ordered W₀.₅Mo₀.₅S₁.₇₅Se₀.₂₅ [No. 156], (0001) in-plane biaxial strain of -2% by HSE06@PBE -> calculated minimum direct band gap 1.966 eV
SiZr₂TiO₈ [No. 25] by AM05 -> calculated minimum direct band gap 2.353 eV
Li₃LaPAs [No. 156] by LDA -> calculated minimum direct band gap 0.836 eV
InGaAl2Sb4 [P-4m2] by r2SCAN -> calculated minimum direct band gap 0.840 eV